First-principles data

Formula; Space group; Case; Theory; Remark; Result
bare (100) surface of Si0.5Ge0.5, p(2×2) reconstructed with tilted dimers; -; "etch step (*Ge)2(*SiF)GeF → (*Ge)2GeF2 + *Si (F moving from its neighbour; once the site has reacted with 1 F2), supercell cross-section 1.22 nm²"; transition-state theory on rev-vdW-DF2//r²SCAN+rVV10; "r2SCAN+rVV10 missed its lab check on barriers; one random arrangement of the alloy"; "log10(k/s⁻¹) for barrier crossing at 25 °C -23.5; log10(k/s⁻¹) for barrier crossing at 250 °C -7.7; log10(k/s⁻¹) for barrier crossing at 600 °C 0.7"
vitreous La2Hf2O7; -; one H2O molecule; PBE0-D3(BJ) on r²SCAN+rVV10 geometries; "not checked against measurements; a learned potential made the glass; for the intact gas, which may also react with the glass; in some cells a lower site may be missing, or the energy may include a settling of the glass"; insertion energy at the most favorable site (from the gas phase, negative when bound, median across 2 cells) -0.70 eV
hydrogen-terminated Ge(110) surface; -; reaction GaCH3(g) + H* → GaH(CH3)* (insertion in a surface bond) at a surface Ge atom, periodic surface cell, 1.36 nm²; ωB97M-V//r²SCAN+rVV10; not checked against measurements; "energy barrier measured from the adsorbed state 0.96 eV; TS energy vs. separated reactants 0.76 eV; reverse activation energy 2.05 eV; maximum uphill energy along the reaction pathway, from any state to any later one 0.96 eV"
wurtzite Ga0.67Sc0.33N(0001) capacitor with W-terminated WN(0001) electrodes under short-circuit boundary conditions; -; film of 8 cation planes, ordered alloy, rarer cation arranged in zigzag chains, WN in the NiAs structure strained in-plane to the film, one polarization domain; r²SCAN+rVV10; not checked against measurements; mean out-of-plane polar cation–anion displacement δz in the bulk crystal 0.58 Å
•As≡Ga2Al dangling bond with an added H, near the Al2O3/GaAs(001) interface with As termination; -; in the GaAs layer, 1.0 Å from its lower arsenic-terminated (001) boundary with Al2O3 (interface 2); HISS; "one site in one model; a lower structure may be missing; not checked against measurements"; ΔE(passivation) with H2 molecules as the source or sink of atoms, for εF at midgap in GaAs (negative values exothermic) 0.36 eV
amorphous In2O3; -; "O atom (bonded to 4 In; 2.69 Å from the defect) at an O vacancy (charge +2; the missing O was bonded to 3 In; nearest metals In at 2.2 Å, In at 2.3 Å, In at 2.4 Å, In at 3.1 Å and In at 3.2 Å)"; DFT (r2SCAN); "not checked against measurements; a learned potential made the glass; without the cell's charged background, about 0.2 eV higher per unit of positive charge; with the core hole its sign may differ"; "ΔEB(O 1s, initial state) with respect to the pristine-film O average 0.62 eV; change in the atom's initial-state O 1s binding energy on introducing the defect 0.47 eV"
a-InGaZnO (In:Ga:Zn = 2:1:3); -; "O atom (bonded to 3 In and 1 Zn; 3.31 Å from the defect) at an O vacancy holding one H (charge -1; as H on metal; the missing O was bonded to 1 In and 2 Zn; nearest metals Zn at 1.2 Å, In at 1.8 Å, Zn at 2.0 Å, Zn at 3.2 Å and Zn at 3.3 Å)"; HSE06 on r²SCAN geometries; "such values missed their lab check; a learned potential made the glass; it may ionize in a larger cell; metals trap two of the electrons, and in HSE06 such forms are almost never as stable as charge +1"; oxygen-17 quadrupolar coupling C_Q -3.77 MHz
Si vacancy near the interface between SiO2 and relaxed Si0.75Ge0.25(001); -; 1.2 Å into the Si0.75Ge0.25 from interface 1, at a site bonded to 1 Ge + 1 O + 2 Si; HISS; "one site in one model; includes a wider rearrangement of the stack; its rebonding leaves an atom further out short of a bond; not converged with the cell's size; the same calculation in HSE06 missed its lab check"; (0/-1) charge transition level above the VBM of Si0.75Ge0.25 1.07 eV
rutile germanium(IV) oxide; -; Cd_Ge, charge -1, spin 1/2, about D2h symmetry, nucleus: Ge with 6 O at 1.87 to 1.91 Å, 5.76 Å from the atom with the most spin, mean of 2 alike; r²SCAN on HSE06 geometries; the sign means little, as η is near 1; germanium-73 quadrupole coupling constant (QCC) -18.4 MHz
(101)-oriented α-cristobalite SiO2 with a single-silanol surface concentration of 4.9 × 10¹⁴ cm⁻²; -; "Sb atom (in C6H18ClInSbSi2; bonded to 2 Si and In) of the adsorbed product of the step O-InCl2* + Sb(SiMe3)3 → O-InCl(Sb(SiMe3)2)* + SiMe3Cl (earlier: InCl3 monomer binds at O-H and loses Cl as HCl), θ = 0.61 nm⁻²"; r²SCAN ΔSCF on r²SCAN+rVV10 geometries; "not checked against measurements; the product may have lower forms; less sure, as electrons probably drifted into a level that the hole pulls down"; "core-level Sb 3d5/2 binding-energy shift (relative to Sb bonded to 3 Si in gaseous Sb(SiMe3)3) 0.62 eV; final-state (screening) part of the Sb 3d5/2 shift (relative to Sb bonded to 3 Si in gaseous Sb(SiMe3)3) -0.65 eV"
amorphous form of HfF4; -; ligand transfer F* + SnCl4 → Cl* + SnFCl3, which hands Cl to a top Hf atom (originally bonded to 6 F), 1.39 nm^2 surface supercell; rev-vdW-DF2//r²SCAN+rVV10; "r2SCAN+rVV10 missed its lab check on barriers; a higher saddle may lie on the way; a lower path may exist; one site of one small amorphous model"; "energy barrier from the adsorbed state 0.33 eV; ETS relative to the separated reactants -0.20 eV; reverse reaction barrier with the products still adsorbed -0.01 eV; highest overall barrier between any state and a later state, with the desorption step counted 1.08 eV"
amorphous In-Ga-Zn oxide (In:Ga:Zn = 2:3:1); -; O atom (bonded to 2 In and 1 Ga at 1.79 to 2.11 Å), defect-free, quenched sample 8; DFT (r2SCAN); "such values missed their lab check; a learned potential made the glass"; "oxygen-17 quadrupolar coupling C_Q 5.69 MHz; EFG tensor asymmetry 0.63"
a-InGaZnO (In:Ga:Zn = 1:2:1); -; "Ga atom (bonded to 4 O; to 5 O without the defect; 2.28 Å from the defect) at an O vacancy (charge 0; the missing O was bonded to 2 Ga and 1 Zn; nearest metals Zn at 1.6 Å, Ga at 1.7 Å, Ga at 2.3 Å, Ga at 2.8 Å and Zn at 3.7 Å)"; DFT (r2SCAN); "not checked against measurements; a learned potential made the glass; with the core hole its sign may differ"; "ΔEB(Ga 1s, initial state) with respect to the pristine-film Ga average 0.24 eV; change in the atom's initial-state Ga 1s binding energy on introducing the defect 0.17 eV"
protolysis reaction Ga(CH3)3(g) + CH3CH(CH3)OH(g) → Ga(CH3CH(CH3)O)(CH3)2(g) + CH4(g); -; -; ωB97X-D3(BJ); -; "first reactant's reacting Ga–C bond length 1.97 Å; Mayer bond order of the reacting Ga-C bond in the first reactant 1.03; Ga Hirshfeld charge (first reactant) 0.52 e; reacting H-O bond distance in reactant 2 0.96 Å; Mayer bond index for the H-O bond that reacts in the second reactant 0.98"
reaction Ru(chd)(CO)3* → Ru(CO)3* + chd* on Ru(10-15) precovered with 5.9 NH per nm²; -; 1.69 nm² cell, chd: 1,3-cyclohexadiene; r²SCAN+rVV10//rev-vdW-DF2; "the same calculation in rev-vdW-DF2 missed its lab check on clean surfaces' barriers; the layer rearranges into a higher form than its reference, and a lower one may exist; the search may have missed a lower arrangement of the layer; the clean surface was searched harder than the layer; DFT didn't follow the whole path; it binds differently on the clean surface; the clean surface's value is doubtful"; ΔΔE_TS (covered − clean, each vs. gas phase) 2.14 eV
gallium mononitride; P63mc, #186; PKA on the N sublattice, wurtzite lattice, 4 Ga nearest neighbours, simulation cell of 192 atoms at 0 K, initial velocity at roughly 3° to [11-20] and 38° to the direction towards a bonded neighbour, along a line passing 0.2 Å from the N atom 3.2 Å in front, a single 15.7 eV recoil event; RPBE on r²SCAN geometries; not checked against measurements; trajectory's peak potential energy above that of the defect-free crystal 12.43 eV
one Ge adatom on H/Si(100)-(2×1) with H–Si–Si–H dimers; -; -; HSE06//r²SCAN+rVV10; the same calculation in r2SCAN+rVV10 missed its lab check on barriers; "lowest-barrier direction's hop activation energy 1.192 eV; Ea for hopping along the second-fastest diffusion direction 1.379 eV"
Sb_Si near the SiO2/Si3N4 interface; -; distance to interface 2 = 1.3 Å, in a-SiO2, nearest neighbors 1 × N, 3 × O; HISS; "one site in one model; the same calculation in HSE06 missed its lab check"; defect effective U parameter centered on charge state 0 0.77 eV
ZrSe2-supported ZrSSe layer (Se-Zr-S upward) in AbC BaC registry; -; atomic planes listed from the bottom, A/B/C for anions, layers strained to share one in-plane unit cell; r²SCAN+rVV10; not checked against measurements; "energy difference relative to the AbC AcB stacking configuration 1.60 meV per unit cell; d_int (distance between the layers' facing atomic planes) 3.168 Å; Δφ (electrostatic potential in vacuum, above minus below) 10.5 mV; rigid-layer shear mode frequency 14.1 cm⁻¹; rigid-layer breathing mode frequency 32.4 cm⁻¹; transferred electron density Δn (bottom layer → top layer) 1.85 ×10¹² cm⁻²"
Ru2Si; Pnma; free-standing 0.61 nm diameter [010] nanowire, 9 atoms per repeat, as Ru6Si3; RPBE on rescaled r²SCAN geometries; this method missed its lab check on elements' work functions; work function 4.15 eV
H-covered (000-1) surface of InN; -; reaction H* + H* → H2(g) (recombinative desorption) at two neighbouring top atoms (N-H and N-H), θ(H) = 3/4, in-plane cell area 1.30 nm²; rev-vdW-DF2//r²SCAN+rVV10; "r2SCAN+rVV10 missed its lab check on barriers; a spin crossing wasn't calculated; its electronic state is in doubt"; reverse activation barrier measured from the adsorbed final state 0.17 eV
a-InGaZnO (In:Ga:Zn = 3:1:1); -; "O atom (bonded to 3 In and 1 Zn; 2.89 Å from the defect) at an O vacancy holding two H (charge +2; as one H on metal and a hydroxyl; the missing O was bonded to 2 In and 1 Ga; nearest metals Ga at 1.7 Å, In at 2.3 Å, In at 2.9 Å, In at 3.3 Å and Zn at 3.4 Å)"; HSE06 on r²SCAN geometries; "such values missed their lab check; a learned potential made the glass; includes a lasting rearrangement of the glass"; oxygen-17 quadrupolar coupling C_Q 3.46 MHz
monoclinic zirconium(IV) oxide; -; As_O, O site, CN = 3 (Zr), d_avg = 2.09 Å, M = 1 μB (q = +6), 0 μB (q = +5), metastable at q = +5; HISS; "it has rearranged away from the named sites; one charge is never the lowest (negative U); an unsure charge correction; such values missed their lab check"; "vertical optical emission energy, conduction band to defect, charge +6 before capture 2.85 eV; vertical photoionization energy for electron emission from charge state +5 6.04 eV"
OH⁻-induced splitting of SiF3-N(CH3)2 (SiCN model cluster) at its Si–N bond under aqueous conditions; -; extra explicit waters: 3, etchant: 1 M, mechanism: associative; ωB97M-V/SMD//B3LYP-D4; this method missed its lab check; "third-intermediate (adduct) electronic energy relative to the reactants at infinite separation -150.7 kJ/mol; E_elec(PC) rel. to isolated reactants -194.7 kJ/mol"